First-principles data

formula & case & theory & result \\
\hline
aluminum- and niobium-codoped HfO2, space group Pbcn (No. 60), cation-site fractions 6.25% Al and 6.25% Nb & in-plane lattice fixed to the polar phase's (001) plane at 0% biaxial strain, most stable orientation of this phase, one Hf28Al2Nb2O64 special quasirandom structure & r2SCAN+rVV10 & Al effective coordination number 5.8; mean Al bond length 1.966 angstrom; Hf effective coordination number 5.8; mean Hf bond length 2.091 angstrom; Nb effective coordination number 5.6; mean Nb bond length 1.990 angstrom \\
zb-AlN:B,Gd with B on 16.7% and Gd on 16.7% of cation sites & zero external stress, random alloy modelled by one Al32B8Gd8N48 SQS & r2SCAN+rVV10 & Al effective coordination number 3.9; mean Al bond length 1.901 angstrom; Gd effective coordination number 4.2; mean Gd bond length 2.275 angstrom; B effective coordination number 3.2; mean B bond length 1.539 angstrom \\
zb-AlN:In,La with In on 12.5% and La on 12.5% of cation sites & zero external stress, random alloy modelled by one Al36In6La6N48 SQS & r2SCAN+rVV10 & Al effective coordination number 3.9; mean Al bond length 1.914 angstrom; La effective coordination number 4.0; mean La bond length 2.332 angstrom; In effective coordination number 4.0; mean In bond length 2.141 angstrom \\
Li/V co-doped rocksalt AlN with 12.5% Li and 12.5% V on the cation sites & zero external stress, random alloy modelled by one Al36Li6V6N48 SQS & r2SCAN+rVV10 & Al effective coordination number 5.8; mean Al bond length 2.014 angstrom; V effective coordination number 4.5; mean V bond length 1.907 angstrom; Li effective coordination number 5.9; mean Li bond length 2.104 angstrom \\
Al:HfO2 in the non-polar Pbcn phase, with Al on 12.5% of cation sites and compensating V_O on 3.12% of O sites & in-plane lattice fixed to the polar phase's (001) plane at 0% biaxial strain, most stable orientation of this phase, one Hf28Al4O62 special quasirandom structure & r2SCAN+rVV10 & Al effective coordination number 4.8; mean Al bond length 1.876 angstrom; Hf effective coordination number 5.7; mean Hf bond length 2.088 angstrom; O effective coordination number 2.8; mean O bond length 2.056 angstrom \\
rock salt Al0.75Sc0.25N with P on 4.17% of the anion sites & zero external stress, random alloy modelled by one Al36Sc12P2N46 SQS & r2SCAN+rVV10 & Al effective coordination number 5.6; mean Al bond length 2.060 angstrom; Sc effective coordination number 5.9; mean Sc bond length 2.173 angstrom; N effective coordination number 5.7; mean N bond length 2.080 angstrom \\
layered hexagonal (held flat) AlN with In on 8.33% of the cation sites and Gd on 8.33% of the cation sites & stress-free, one quasi-random Al40In4Gd4N48 cell & r2SCAN+rVV10 & Al effective coordination number 4.3; mean Al bond length 1.954 angstrom; In effective coordination number 4.8; mean In bond length 2.155 angstrom; Gd effective coordination number 4.8; mean Gd bond length 2.239 angstrom \\
Be/Zr co-doped rocksalt AlN with 16.7% Be and 16.7% Zr on the cation sites & zero external stress, random alloy modelled by one Al32Be8Zr8N48 SQS & r2SCAN+rVV10 & Al effective coordination number 5.7; mean Al bond length 2.034 angstrom; Zr effective coordination number 5.6; mean Zr bond length 2.154 angstrom; Be effective coordination number 3.1; mean Be bond length 1.755 angstrom \\
antipolar orthorhombic (Pbca) ZrO2 with Al on 6.25% of the cation sites and Ta on 6.25% of the cation sites & clamped to the polar phase's (001) plane at -2% biaxial strain, in its own lowest orientation, one quasi-random Zr28Al2Ta2O64 cell & r2SCAN+rVV10 & Al effective coordination number 4.9; mean Al bond length 1.931 angstrom; Zr effective coordination number 6.7; mean Zr bond length 2.147 angstrom; Ta effective coordination number 6.6; mean Ta bond length 2.046 angstrom \\
orthorhombic antipolar HfO2 (space group No. 61, Pbca) containing aluminum on 6.25% and tantalum on 6.25% of its cation sites & in-plane lattice fixed to the polar phase's (001) plane at +2% biaxial strain, most stable orientation of this phase, one Hf28Al2Ta2O64 special quasirandom structure & r2SCAN+rVV10 & Al effective coordination number 4.7; mean Al bond length 1.939 angstrom; Hf effective coordination number 6.8; mean Hf bond length 2.144 angstrom; Ta effective coordination number 6.7; mean Ta bond length 2.056 angstrom \\
layered hexagonal (held flat) AlN with Ca on 8.33% of the cation sites and Ti on 8.33% of the cation sites & clamped to the wurtzite phase's (0001) plane at +2% biaxial strain, one quasi-random Al40Ca4Ti4N48 cell & r2SCAN+rVV10 & Al effective coordination number 3.9; mean Al bond length 1.886 angstrom; Ca effective coordination number 4.7; mean Ca bond length 2.171 angstrom; Ti effective coordination number 4.5; mean Ti bond length 1.952 angstrom \\
zinc blende AlN with Ca on 6.25% of the cation sites and compensating vacancies on 2.08% of the N sites & stress-free, one quasi-random Al45Ca3N47 cell & r2SCAN+rVV10 & Al effective coordination number 3.9; mean Al bond length 1.892 angstrom; Ca effective coordination number 3.3; mean Ca bond length 2.196 angstrom; N effective coordination number 3.8; mean N bond length 1.896 angstrom \\
antipolar orthorhombic (Pbca) HfO2 with Al on 3.12% of the cation sites and H on 1.56% of the anion sites & stress-free, one quasi-random Hf31AlO63H cell & r2SCAN+rVV10 & Al effective coordination number 5.7; mean Al bond length 1.973 angstrom; Hf effective coordination number 6.8; mean Hf bond length 2.130 angstrom; H effective coordination number 3.0; mean H bond length 2.106 angstrom \\